| Formula | Theory | Result |
|---|---|---|
| tricalcium tungstate (001)/ruthenium diantimonide (010), lattice match 4 | r2SCAN+rVV10 with HSE06 band edges | valence band step from RuSb2 to Ca3WO6 -3.47 eV; conduction band step from RuSb2 to Ca3WO6 0.626 eV |
| potassium bromide (100)/germanium monosulfide (100) | r2SCAN+rVV10 with HSE06 band edges | valence band step from GeS to KBr -1.79 eV; conduction band step from GeS to KBr 2.04 eV |
| strontium titanate (100)/tetragonal zirconia(001) | r2SCAN+rVV10 with HSE06 band edges | valence band step from ZrO2 to SrTiO3 1.08 eV; conduction band step from ZrO2 to SrTiO3 -1.27 eV |
| La10Si8O3(10-10)/palladium(111) | r2SCAN+rVV10 | interfacial work of separation 3.74 J/m^2; shortest nearest-neighbor distance across the interface 2.34 Å; contact potential difference -2.35 eV |